Computed values

Within DFT-r2SCAN, PbCuY (P6₃mc) is found to have a small-sphere absorption in water over the 400–700 nm range of 13 μm²/μm³ and a small-sphere absorption in water over the 700–1350 nm range of 2.5 μm²/μm³.
Within DFT-r2SCAN, GaRu₂Y₂ (Immm) is found to have a small-sphere absorption in water over the 400–700 nm range of 14 μm²/μm³ and a small-sphere absorption in water over the 700–1350 nm range of 5.2 μm²/μm³.
Within DFT-r2SCAN, Sr2InSn2 (P4/mnc) is found to have a small-sphere absorption in water over the 400–700 nm range of 16 μm²/μm³ and a small-sphere absorption in water over the 700–1350 nm range of 5.9 μm²/μm³.
Within DFT-r2SCAN, MnNbLaGe₂ (I-4m2) is found to have a small-sphere absorption in water over the 400–700 nm range of 14 μm²/μm³ and a small-sphere absorption in water over the 700–1350 nm range of 5.2 μm²/μm³.
Zn₅Sr (Cmcm) was studied in DFT-r2SCAN, where its small-sphere absorption in water over the 400–700 nm range equals 12 μm²/μm³ and its small-sphere absorption in water over the 700–1350 nm range equals 5.6 μm²/μm³.
InIrMg₂ (P6₃/mmc) was studied in DFT-r2SCAN, where its small-sphere absorption in water over the 400–700 nm range equals 24 μm²/μm³ and its small-sphere absorption in water over the 700–1350 nm range equals 8.2 μm²/μm³.
AlZn₂LaGe (P4/nmm) was studied in DFT-r2SCAN, where its small-sphere absorption in water over the 400–700 nm range equals 12 μm²/μm³ and its small-sphere absorption in water over the 700–1350 nm range equals 4.5 μm²/μm³.
AlGaPt₄ (Cmcm) was studied in DFT-r2SCAN, where its small-sphere absorption in water over the 400–700 nm range equals 14 μm²/μm³ and its small-sphere absorption in water over the 700–1350 nm range equals 4.4 μm²/μm³.
Within DFT-r2SCAN, YScGa2 (Amm2) is found to have a small-sphere absorption in water over the 400–700 nm range of 19 μm²/μm³ and a small-sphere absorption in water over the 700–1350 nm range of 6.5 μm²/μm³.
ZrNi15Ge4 (P4/mmm) was studied in DFT-r2SCAN, where its small-sphere absorption in water over the 400–700 nm range equals 16 μm²/μm³ and its small-sphere absorption in water over the 700–1350 nm range equals 2.5 μm²/μm³.
Within DFT-r2SCAN, InCoHf₂ (C2/m) is found to have a small-sphere absorption in water over the 400–700 nm range of 15 μm²/μm³ and a small-sphere absorption in water over the 700–1350 nm range of 5.3 μm²/μm³.
CuHf₂Si (P2₁/m) was studied in DFT-r2SCAN, where its small-sphere absorption in water over the 400–700 nm range equals 20 μm²/μm³ and its small-sphere absorption in water over the 700–1350 nm range equals 7.1 μm²/μm³.
Zr7Rh3 (P63mc) was studied in DFT-r2SCAN, where its small-sphere absorption in water over the 400–700 nm range equals 14 μm²/μm³ and its small-sphere absorption in water over the 700–1350 nm range equals 4.1 μm²/μm³.
Within DFT-r2SCAN, Al₉NiLa (P6₃/mmc) is found to have a small-sphere absorption in water over the 400–700 nm range of 9.2 μm²/μm³ and a small-sphere absorption in water over the 700–1350 nm range of 2.5 μm²/μm³.
Within DFT-r2SCAN, SnGa₂Ag₂ (C2/m) is found to have a small-sphere absorption in water over the 400–700 nm range of 8.1 μm²/μm³ and a small-sphere absorption in water over the 700–1350 nm range of 3.1 μm²/μm³.
Within DFT-r2SCAN, AuMg₂Ca (Cmcm) is found to have a small-sphere absorption in water over the 400–700 nm range of 21 μm²/μm³ and a small-sphere absorption in water over the 700–1350 nm range of 4.3 μm²/μm³.
Within DFT-r2SCAN, Ir₅Sc₃B₂ (P4/mbm) is found to have a small-sphere absorption in water over the 400–700 nm range of 12 μm²/μm³ and a small-sphere absorption in water over the 700–1350 nm range of 2.5 μm²/μm³.
Within DFT-r2SCAN, HfZrTi (P63/mmc) is found to have a small-sphere absorption in water over the 400–700 nm range of 12 μm²/μm³ and a small-sphere absorption in water over the 700–1350 nm range of 4.3 μm²/μm³.
In₄Hf₃Mg (Pmna) was studied in DFT-r2SCAN, where its small-sphere absorption in water over the 400–700 nm range equals 13 μm²/μm³ and its small-sphere absorption in water over the 700–1350 nm range equals 4.4 μm²/μm³.
Au8In (I4/mmm) was studied in DFT-r2SCAN, where its small-sphere absorption in water over the 400–700 nm range equals 30 μm²/μm³ and its small-sphere absorption in water over the 700–1350 nm range equals 1.1 μm²/μm³.
Within r2SCAN+U, PaCr₄Zn₃O₁₂ (Im-3) is found to have a small-sphere absorption in water over the 400–700 nm range of 4.2 μm²/μm³ and a small-sphere absorption in water over the 700–1350 nm range of 1.0 μm²/μm³.
InHf₂C MAX phase was studied in DFT-r2SCAN, where its small-sphere absorption in water over the 400–700 nm range equals 15 μm²/μm³ and its small-sphere absorption in water over the 700–1350 nm range equals 5.6 μm²/μm³.
Within DFT-r2SCAN, RhSc₂La (P4/mmm) is found to have a small-sphere absorption in water over the 400–700 nm range of 22 μm²/μm³ and a small-sphere absorption in water over the 700–1350 nm range of 5.4 μm²/μm³.
ZnRh₄Ge₂ (P4/mmm) was studied in DFT-r2SCAN, where its small-sphere absorption in water over the 400–700 nm range equals 17 μm²/μm³ and its small-sphere absorption in water over the 700–1350 nm range equals 7.4 μm²/μm³.